{"formula": "monoclinic ZnSc8Hf6N15", "sg": "C2/m, no. 12", "xc": "r2SCAN, from the optical spectrum", "intraband plasma frequency [eV]": 4.73}
{"formula": "Sc3HfN4", "sg": "Pm-3m", "xc": "r2SCAN, from the optical spectrum", "intraband plasma frequency [eV]": 5.09}
{"formula": "monoclinic Zr4Mo", "sg": "C2/m, no. 12", "xc": "r2SCAN, from the optical spectrum", "intraband plasma frequency [eV]": 3.92}
{"formula": "rhombohedral Li5Ti8O16", "sg": "R-3m, no. 166", "xc": "r2SCAN, from the optical spectrum", "intraband plasma frequency [eV]": 2.08}
{"formula": "tetragonal MnPd4", "sg": "I4/m, no. 87", "xc": "r2SCAN, from the optical spectrum", "intraband plasma frequency [eV]": 3.28}
{"formula": "trigonal Y2NBrF", "sg": "P-3m1, no. 164", "xc": "r2SCAN+D4, from the optical spectrum", "intraband plasma frequency [eV]": 3.53}
{"formula": "cubic sodium tungsten bronze (NaWO3)", "xc": "r2SCAN, from the optical spectrum", "intraband plasma frequency [eV]": 5.40}
{"formula": "Y4BiPdTe3", "sg": "R3m", "xc": "r2SCAN+rVV10, from the optical spectrum", "intraband plasma frequency [eV]": 4.23}
{"formula": "CuAl3", "sg": "Cmcm", "xc": "r2SCAN, from the optical spectrum", "intraband plasma frequency [eV]": 6.50}
{"formula": "monoclinic Cd2B9N9", "sg": "P2/m, no. 10", "case": "wavelength: 633, thickness: 10", "xc": "r2SCAN, from the optical spectrum", "intraband plasma frequency [eV]": 4.22}
{"formula": "tetragonal Sr3Ca2ZrIr", "sg": "P4/nmm, no. 129", "case": "wavelength: 633, thickness: 10", "xc": "PBEsol, from the optical spectrum", "intraband plasma frequency [eV]": 1.85}
{"formula": "trigonal V3C8O6", "sg": "P-31m, no. 162", "xc": "r2SCAN, from the optical spectrum", "intraband plasma frequency [eV]": 2.48}
{"formula": "cubic Sr8Ni7H24", "sg": "Pm-3m, no. 221", "xc": "r2SCAN, from the optical spectrum", "intraband plasma frequency [eV]": 3.47}
{"formula": "trigonal Ba2LaZnTe2", "sg": "P-3m1, no. 164", "case": "wavelength: 633, thickness: 10", "xc": "r2SCAN, from the optical spectrum", "intraband plasma frequency [eV]": 2.23}
{"formula": "rhombohedral LiSc3S4", "sg": "R-3m, no. 166", "xc": "r2SCAN+rVV10, from the optical spectrum", "intraband plasma frequency [eV]": 3.39}
{"formula": "rhombohedral MgZr3Ni8", "sg": "R3m, no. 160", "xc": "r2SCAN, from the optical spectrum", "intraband plasma frequency [eV]": 2.26}
{"formula": "cubic Ba2Bi3", "sg": "I-43d, no. 220", "xc": "r2SCAN, from the optical spectrum", "intraband plasma frequency [eV]": 1.42}
{"formula": "In2Sn3Bi2", "sg": "Pnnm", "xc": "r2SCAN+rVV10, from the optical spectrum", "intraband plasma frequency [eV]": 5.25}
{"formula": "Mg5Hf7Zr2N14", "sg": "C2/m", "xc": "r2SCAN, from the optical spectrum", "intraband plasma frequency [eV]": 4.43}
{"formula": "Li5MgHf18N24", "sg": "P-3m1", "case": "wavelength: 633, thickness: 10", "xc": "PBEsol, from the optical spectrum", "intraband plasma frequency [eV]": 5.38}
{"formula": "Ca2YC6", "sg": "I4/mmm", "xc": "r2SCAN, from the optical spectrum", "intraband plasma frequency [eV]": 3.38}
{"formula": "PbY2Mn3Te14", "sg": "P4mm", "case": "wavelength: 633, thickness: 10", "xc": "r2SCAN+rVV10, from the optical spectrum", "intraband plasma frequency [eV]": 5.11}
{"formula": "rhombohedral Hg2ZrTe2", "sg": "R3m, no. 160", "xc": "r2SCAN+rVV10, from the optical spectrum", "intraband plasma frequency [eV]": 2.06}
{"formula": "La3Mg2P2S2", "sg": "R-3m", "xc": "r2SCAN+rVV10, from the optical spectrum", "intraband plasma frequency [eV]": 3.52}